DFT results

| compound | symmetry | method | ΔE(VB1–VB2) [eV] |
|---|---|---|---|
| AuO₂Rb₅S | P4/mmm | r2SCAN+rVV10 | 0.00 |
| Al₂Ge₂O₇ | C2/m | r²SCAN | 0.03 |